Calculations on gaseous TaClBr4⁺ (doublet, rearranged, cation of: tetrabromochlorotantalum) with ωB97X-D3(BJ) yield a Hirshfeld charge on the Ta atom of 0.54 e, a Hirshfeld charge on the Cl atom of -0.01 e, a least positive Hirshfeld charge on one Br atom of 0.09 e, a most positive Hirshfeld charge on one Br atom of 0.15 e, a Hirshfeld spin population on the Ta atom of 0.01 and a Hirshfeld spin population on the Cl atom of 0.00.

With HSE06+D3(BJ)//r2SCAN+rVV10, we obtain for a supported Cu cluster (4 atoms) on clean TiO2(110) in the rutile structure (best structure from the search, no reaction with the substrate) (remark: the same calculation in r2SCAN+rVV10 missed its lab check; the program warned about an electronic state; depends on the slab's thickness) a binding energy per atom against isolated adatoms (positive if bound) of 0.79 eV.

With DFT (PBEsol), we obtain for Sc-doped wurtzite GaN with Sc on 16.7% of cation sites (single-domain (0001) epitaxial film, +3% biaxial strain, alloy modeled by one Ga40Sc8N48 SQS) (remark: not checked against measurements) a piezoelectric constant e33 of 1.88 C/m², a piezoelectric constant e31 of -0.26 C/m², a piezoelectric constant e15 of -0.12 C/m² and a piezoelectric constant e31,f of a clamped film of -1.04 C/m².

With DFT (r2SCAN), we obtain for Sn on Ga's site with added H near the interface of amorphous Al2O3 on amorphous InGa3Zn2O8 (0.7 Å into the amorphous InGa3Zn2O8 from interface 1) (remark: one site in one model; this method missed its lab check) a O-H bond length (charge state +2) of 0.977 Å, a harmonic O-H stretch wavenumber (charge state +2) of 3448 cm-1, an anharmonic O-H stretch wavenumber (charge state +2) of 3164 cm-1, a harmonic O-D stretch wavenumber (charge state +2) of 2510 cm-1 and an anharmonic O-D stretch wavenumber (charge state +2) of 2361 cm-1.

With r2SCAN+rVV10, we obtain for one antimony atom on an unsupported, defect-free monolayer of 1H-MoTe2 (at the top of the penetration barrier) a distance from the sheet's mid-plane of 1.24 Å, a Bader charge of Sb of 0.18 e, a Hirshfeld moment of Sb of 0.14 μB, a net spin moment of 1 μB, a shortest Sb-Mo distance of 2.56 Å and a shortest Sb-Te distance of 2.66 Å.

With rev-vdW-DF2//r2SCAN+rVV10, we obtain for the etch step (*O)3Si(OCH3) + H2O(g) → (*O)2Si(OCH3)(OH) + *OH (H2O breaking the Si-O back bond) on (101)-oriented α-cristobalite SiO2 with 4.9 single surface silanol groups per square nanometer (A_cell = 1.63 nm²) (remark: not checked against measurements) an adsorption energy before reaction (negative if bound) of -0.67 eV, a reaction energy (from the separated reactants to the product) of 0.68 eV and a reaction energy (from the separated reactants to the product, at the best site found) of -0.09 eV.

With rev-vdW-DF2, we obtain for CH2C(O)CHC(CH2)O* dissociation to CH2C(O)CHC(CH)O* + H* on CO/Ru(0001) with 3.9 CO species/nm² (slab cell with a surface area of 1.02 nm²) a C-H distance in the transition state (breaking bond) of 1.68 Å, a magnitude of the transition state's imaginary frequency (rigid slab) of 746 cm-1, a net Bader charge on the adsorbate in the transition state of -1.15 e and a zero-point correction to the forward barrier of -0.18 eV.

Calculations on an O atom (bonded to S, and to Ir of the surface) of intact adsorbed SO2 on bare (111)-oriented iridium surface (coverage 0.98 × 10¹⁴ cm⁻²) with RPBE ΔSCF on r2SCAN+rVV10 geometries yield a core-level O 1s binding energy (from the Fermi level, calibrated to one measured line) of 530.29 eV.

Calculations on SiOH adsorbed on the Si-terminated (10-11) surface of hexagonal MoSi2 with rev-vdW-DF2 (remark: this method missed its lab check) yield a formation energy (against H2O(g), SiH4(g) and H2(g)) of -1.64 eV.

With DFT (PBEsol), we obtain for hexagonal trisilicon tetranitride (Si3N4) (P6_3/m, no. 176) (beta-Si3N4 lattice, stretched by the same strain along two orthogonal axes in (0001), thickness free to change) a mean in-plane true stress (at 0.8% biaxial strain) of 4.34 GPa, a mean in-plane true stress (at 2% biaxial strain) of 10.6 GPa, a mean in-plane true stress (at 4% biaxial strain) of 20.0 GPa, a mean in-plane true stress (at 6% biaxial strain) of 28.0 GPa, a mean in-plane true stress (at 8% biaxial strain) of 34.6 GPa and a mean in-plane true stress (at 10% biaxial strain) of 39.6 GPa.

Calculations on the etch step (*Br)2(*O)3AlBr → the surface without it + AlBr3(g) (AlBr3 leaving; once the site has reacted with 3 HBr) on clean α-Al2O3(0001) surface (A_cell = 1.37 nm²) with r2SCAN+rVV10 (remark: the saddle covers only part of the step) yield a zero-point correction to the activation barrier of -0.01 eV.

With DD-r2SCAN, we obtain for a defect pair of a monovacancy and an interstitial O atom in elemental silicon (Si) (lowest formation energy configuration for each q) a relaxation volume (charge 0) of -14.2 Å³, a slope of the formation energy with tensile biaxial strain in the (001) plane (charge 0, minimum over orientations) of 3 meV/%, a slope of the formation energy with tensile biaxial strain in the (001) plane (charge 0, maximum over orientations) of 327 meV/%, a slope of the formation energy with tensile strain under uniaxial stress along [110] (charge 0, minimum over orientations) of 2 meV/% and a slope of the formation energy with tensile strain under uniaxial stress along [110] (charge 0, maximum over orientations) of 155 meV/%.

Calculations on a Xe atom (no bond to the surface) of reacted XeF2 (split into Xe (with no bond to the surface) and 2 × F (on Cu)) on bare (111)-oriented copper surface (coverage 1.14 × 10¹⁴ cm⁻²) with r2SCAN+rVV10 (remark: other products may be lower) yield a height above the adsorbate-free surface's top heavy atom of 3.1 Å.

Calculations on an isolated slab with 6 metal-atom layers built from bulk ferroelectric Pca21 ZrO2 in the (100) orientation (polar axis c, 1×2 cell, bare, doped with 1 Ti for Zr per 51 Å² cell, dopants in the middle layers) with one-shot HSE06 on r2SCAN+rVV10 orbitals and geometries (remark: not checked against measurements; includes the doped film's leaving its phase; the k-mesh can miss a band edge) yield an ionisation energy (face with the higher vacuum level) of 8.32 eV, an ionisation energy (face with the lower vacuum level) of 8.26 eV, an electron affinity (face with the higher vacuum level) of 3.16 eV, an electron affinity (face with the lower vacuum level) of 3.10 eV and a calculated band gap (counting any surface states) of 5.16 eV.

Calculations on the aqueous cleavage of the Si-O bond of Si(OH)2F-OSi(OH)3 (a cluster model of SiO2) by water (helped by NH4⁺) (3 further explicit waters, etchant at 1 mol/L, associative path) with ωB97M-V/C-PCM//B3LYP-D4 (remark: this method missed its lab check; the change with temperature is unreliable) yield a log10 of the Eyring rate per bond in s⁻¹ (80 °C, 1 mol/L of etchant) of 0.9.

Calculations on the gas-phase reaction CH3Cl → CH3 + Cl with a collision-limit estimate on ωB97M(2)//PBE0-D3(BJ) (remark: not checked against measurements) yield a log10 of an upper bound on the high-pressure rate constant in s⁻¹ (200 °C) of -22.0, a log10 of an upper bound on the high-pressure rate constant in s⁻¹ (300 °C) of -15.3 and a log10 of an upper bound on the high-pressure rate constant in s⁻¹ (400 °C) of -10.5.

Calculations on gaseous PbMe (name: methyllead) with ωB97X-D3(BJ) yield a Hirshfeld charge on the Pb atom of 0.21 e, a Hirshfeld charge on the methyl ligand of -0.21 e, a Hirshfeld spin population on the Pb atom of 0.94 and a Hirshfeld spin population on the methyl ligand of 0.06.

Calculations on an O atom (bonded to 2 Hf at 2.08 to 2.14 Å and 1 Ti at 2.08 Å; 2.5 Å from the defect's centre; 2.0 Å into the monoclinic HfO2(010) from the electrode's outer plane) at an O vacancy (2.0 Å into the monoclinic HfO2(010) from the electrode's outer plane) in a stack of TiN(001)/m-HfO2(010)/TiN(001) stack with 3.7 extra O atoms per nm² with PBEsol ΔSCF on r2SCAN geometries (remark: atoms' shifts narrowly missed their lab check; one small model of the interface; a lower structure may be missing; the oxide's binding energies are probably too high) yield a core-level O 1s binding energy (from the Fermi level, calibrated to one measured line) of 530.48 eV.

Calculations on gaseous YCl3(NHMe2) (name: trichloro(dimethylamine)yttrium) with binary-encounter-Bethe (BEB) theory on Hartree-Fock orbitals with an ωB97M-V threshold (remark: not checked against measurements; Hartree-Fock's electronic state may differ from DFT's) yield a peak total electron-impact ionization cross section of 20.5 Å² and an electron energy at the peak of the ionization cross section of 74 eV.

With HISS, we obtain for an N dangling bond (backed by three Ga) near the interface of Al2SiO5 on GaN(0001) (1.1 Å into the GaN from interface 2, the N face, (000-1), of GaN against Al2SiO5, total charge 0, reaction: N• + H2 → N-H + H) (remark: one path at one site in one model; the start was held apart, and is no minimum; the released atom ends up bonded, not free; a doubtful saddle; no saddle lies above both ends; not checked against measurements) a forward barrier of 0.00 eV.

Calculations on wurtzite AlN(0001) sandwiched between short-circuited B-terminated ZrB2(0001) electrodes (8 cation layers, AlB2-type ZrB2 pseudomorphic to the film, single ferroelectric domain, abrupt junctions) with HSE06 band edges on the r2SCAN+rVV10 line-up (remark: this method missed its lab check) yield an electron barrier (interface that the polarization points away from) of 2.19 eV, an electron barrier (interface that the polarization points toward) of 3.59 eV, a hole barrier (interface that the polarization points away from) of 3.52 eV and a hole barrier (interface that the polarization points toward) of 2.12 eV.

Calculations on the oxygen vacancy near the interface between a HfO2/SiO2 stack and Si0.75Ge0.25(001) strained to the silicon lattice (0.3 Å into the Si0.75Ge0.25 from interface 1, the upper (001) face of Si0.75Ge0.25 against SiO2, total charge 0, reaction: Si-Si + HF → Si-F + H-Si) with HISS + transition-state theory with a kT/h prefactor (remark: one path at one site in one model; not checked against measurements) yield a log10 of the zero-point-corrected forward rate per second (at 125 °C) of -3.0, a log10 of the zero-point-corrected forward rate per second (at 400 °C) of 3.7, a log10 of the zero-point-corrected reverse rate per second (at 125 °C) of -10.3 and a log10 of the zero-point-corrected reverse rate per second (at 400 °C) of -0.6.

Calculations on a Zn atom (bonded to 4 O; 2.78 Å from the defect) at interstitial H (charge +1; as a hydroxyl; nearest metals In at 2.5 Å, In at 2.7 Å, In at 2.7 Å, Zn at 2.8 Å and Zn at 3.0 Å) in amorphous InGaZnO_x (In/Ga/Zn molar ratio 5/1/6) with LAK on r2SCAN geometries (remark: such values missed their lab check; a learned potential made the glass) yield a quadrupole coupling C_Q of ⁶⁷Zn of 24.3 MHz.

With rev-vdW-DF2 with spin-orbit coupling, we obtain for a bilayer of α-In2Se3 (fourfold side down) on α-In2Se3 (fourfold side up) in AcBbA BcCaB stacking (sites lettered from the bottom, anions in capitals, doped by two symmetric gates, carriers at 300 K, atoms held fixed, steps are vacuum above minus below, each extrapolated to the plane midway between the outermost atoms) (remark: the same calculation in r2SCAN+rVV10 missed its lab check) an electrostatic potential step with 3×10¹³ electrons per cm² of -19.4 mV.

Calculations on the gas-phase reaction CH3C(O)CHO → CH3CO + HCO with CCSD(T)//PBE0-D3(BJ) (remark: not checked against measurements) yield a reaction enthalpy at 298 K of 300.0 kJ/mol.

Calculations on the second transition state in the aqueous cleavage of the Ge-O bond of GeF3-OSiH3 (a cluster model of SiGe's oxide) by H2O2 (keeping its O-O bond) (3 further explicit waters, etchant at 1 mol/L, associative path; at this point: Ge-O forms) with B3LYP-D4/C-PCM yield a Ge-O distance (bond to the leaving group) of 1.795 Å, a magnitude of the imaginary frequency of 43 cm-1, a Ge-O distance (forming bond) of 3.037 Å and an angle between the forming bond and the bond to the leaving group of 76 degrees.

Calculations on a defect pair of substitutional F on the O site and a Si monovacancy in sinoite (disilicon dinitride oxide) (charge -2, spin 1/2, about C1 symmetry, nucleus: N with 3 Si at 1.72 to 1.76 Å, 2.63 Å from the atom with the most spin) with DD-PBE0 on HSE06 geometries yield an isotropic ¹⁴N hyperfine coupling a of 9.50 MHz, an axial ¹⁴N hyperfine coupling b (A∥ = a + 2b) of 2.72 MHz, a quadrupole coupling eQVzz/h of ¹⁴N of -2.23 MHz and a net spin on the atom (in its Voronoi cell) of 0.046 electrons.

Calculations on substitutional Sn on the C site in 3C-carborundum (defect conc. 1E20/cm³, charge 0) with r2SCAN + T-matrix and Boltzmann transport (remark: this method missed its lab check) yield a mean phonon-defect scattering rate (2 THz) of 1.8 ns⁻¹, a mean phonon-defect scattering rate (3 THz) of 27 ns⁻¹, a mean phonon-defect scattering rate (4 THz) of 760 ns⁻¹, a mean phonon-defect scattering rate (6 THz) of 72 ns⁻¹, a mean phonon-defect scattering rate (8 THz) of 130 ns⁻¹ and a mean phonon-defect scattering rate (12 THz) of 120 ns⁻¹.

With CCSD(T)//ωB97X-D3(BJ), we obtain for gaseous CF3SH (name: trifluoromethanethiol) a vertical ionization energy of 11.00 eV and an adiabatic ionization energy of 10.69 eV.

Calculations on the gas-phase dissociative electron attachment e⁻ + Mo(NtBu) → Mo + NtBu⁻ with ωB97M-V//ωB97X-D3(BJ) (remark: not checked against measurements; unsure, as CCSD(T) disagrees; a ground state's spin is unsure) yield a thermochemical threshold energy at 0 K of 3.05 eV.

Calculations on interstitial oxygen in amorphous indium gallium zinc oxide (In:Ga:Zn = 2:1:1) (at a site where it rests at charge 0 as a peroxide ion, with O bonded to Ga at 1.87 Å, In at 2.22 Å, and O bonded to Zn at 2.12 Å, In at 2.13 Å, In at 2.50 Å) with HSE06 (relaxed in HSE06) (remark: a learned potential made the glass; not checked against measurements, and a related check on crystals missed; one site in one model; includes a lasting rearrangement of the glass) yield an effective correlation energy U of -0.63 eV.

Calculations on an interstitial N2 molecule in amorphous In-Zn oxide (In:Zn = 2:1) (at a site beside a void where it rests at charge 0 as an N2 molecule, with N bonded to no metal, and N bonded to no metal, Fermi level at the conduction band minimum, against N2 gas) with HSE06 (relaxed in HSE06) (remark: a learned potential made the glass; not checked against measurements; without dispersion; one site in one model; the glass itself moved as HSE06 relaxed it) yield a formation energy (charge 0) of 1.51 eV.